First-principles data

- CdHgSe2 [I-42d]: r²SCAN minimum optical phonon frequency ω_min at the Γ point (imaginary modes negative) 22.14 1/cm
- BaN4Sn2Sr [I-4], uniaxial strain ε = -1% along [110]: vdW-DF-cx mean atomic volume 17.8 A^3/atom